Calculated properties

PZO [#221], at 5 GPa by DFT (LDA) -> mh* (harmonic average over directions) 0.465 m0
AuCuV₂Te₄ [#187], at 15 GPa by PBEsol+SOC -> DOS near EF (about ±0.2 eV) 0.467 states/eV per atom
TiW2NbS8 [P3m1], +2% biaxial strain in the (0001) plane by PBE+D3(BJ) -> volume 18 A^3/atom
alpha-W2C [P-3m1] by LDA (VWN) (remark: doubtful: it includes the strain energy of another functional's geometry) -> E − E(P-31m) 63.14 meV per atom
Nb5C2N3 [R-3m], +1% biaxial strain in the (10-10) plane by DFT-PBE -> E(ε) − E(0) 3.461 meV per atom, half-trace of the in-plane stress tensor (compression negative) 5.181 GPa
Na₂CrFeF₆ [#12], biaxial ε∥ = -1%, (001) plane by DFT-PBE -> largest F–ligand distance in the first coordination shell 2.338 Å, strain along the (001) plane normal 0.707 %
CoNi2Pt [P2/m], on the lattice of CoNi2Cu by DFT-PBEsol -> magnetic moment per atom 0.8 μB/atom
Pb2ZrHfO6 [Fm-3m] by DFT-PBEsol -> volume 14 A^3/atom
InYO₃ [#156] by GW (G0W0 from PBE) -> computed Eg^dir 3.162 eV
NiAs-type molybdenum mononitride [#194] by DFT (LDA) -> DOS near EF (about ±0.2 eV) 0.465 states/eV per atom, average band velocity magnitude at EF 6.979 10⁵ m/s
NaMg14Nb [P-6m2], +3% biaxial strain in the (11-20) plane by revPBE -> DOS near EF (about ±0.4 eV) 0.560 states/eV per atom
SnGeSi2O8 [Pm] by DFT-PBEsol -> conduction-band effective mass 0.33 m0
purple gold (AuAl₂) by PET-MAD-S 1.6 (machine-learned potential) -> bulk modulus 102 GPa
BaCaNb2O6 [P4mm] by MACE-MPA-0 (machine-learned potential) -> Voigt–Reuss–Hill shear modulus 64.22 GPa, Hill Young's modulus EH 168.2 GPa, elastic stiffness coefficient c11 237.2 GPa, elastic stiffness coefficient c12 130.3 GPa, elastic stiffness coefficient c13 73.86 GPa, elastic stiffness coefficient c33 291.4 GPa
Fe₂PtPd [#47], in the Fe₂PtNi lattice by revPBE -> DOS near EF (about ±0.2 eV) 0.582 states/eV per atom, average band velocity magnitude at EF 4.799 10⁵ m/s, spin polarization near the Fermi level -30.64 %, largest on-site spin moment 2.768 μB
PbTiO₂S [#99], at 20 GPa by DFT-PBE -> volumetric change -18.26 %
NbPF [#187] by DFT (LDA) -> DOS near EF (about ±0.2 eV) 0.426 states/eV per atom
GeSi₂O₆ [#21], at 12 GPa by DFT-PBE -> computed band gap 4.6 eV
Li₃PSeS₃ [#40] by DFT-PBE (remark: doubtful) -> mh* (harmonic average over directions) 1.499 m0
ordered Ga₀.₇₅Al₀.₂₅N [#156], +1.6% strain applied along the [0001] axis by DFT-PBEsol -> mean transverse strain ε_trans -0.293 %
WMo₂S₆ [#156], +2% strain applied along the [11-20] axis by GFN1-xTB (tight binding) (remark: doubtful: it relaxed to a cell whose proportions differ from the given one's by over 8%) -> volume 18 A^3/atom
AgInSTe [#5], I212121-ordered by DFT-PBE -> volume 30 A^3/atom
ordered NbTi₃Si₃.₅Ge₀.₅ [#47] by DFT-r2SCAN -> volume 15 A^3/atom
SnCuBi4Te8, sheet by DFT-PBEsol -> DOS near EF (about ±0.2 eV) 0.317 states/eV per atom